Simulation summary

| compound | symmetry | observed | functional | result |
|---|---|---|---|---|
| Ga3AlN4 | Pm | Al0.25Ga0.75N (alloy, amorphous): optical gap 4.1 eV (film, from transmission cutoff near 300 nm, UV-visible transmission) | HSE06 | calculated band gap 3.72 eV |
| ZrTi2O | #65 | - | r2SCAN | shear modulus 97 GPa; Young's modulus 241 GPa |
| NiPd2Te2 | #72 | - | PBEsol | bulk modulus 114 GPa |
| Ti3PtN | #63 | - | r2SCAN | volume 13.7 Å³ per atom |
| In3GaO6 | #206 | - | G₀W₀@r2SCAN, before the exciton | calculated band gap by G0W0, before the exciton 3.07 eV |
| HfSnO4 | #65 | - | r2SCANh | calculated band gap 4.01 eV |
| CuCd2AlS4 | #82 | - | DD-RSH-CAM with spin-orbit coupling | calculated excess of the least direct gap over the band gap by DD-RSH-CAM 0.00 eV |
| ZrPdSb | #62 | - | PBEsol | shear modulus 40 GPa; Young's modulus 109 GPa |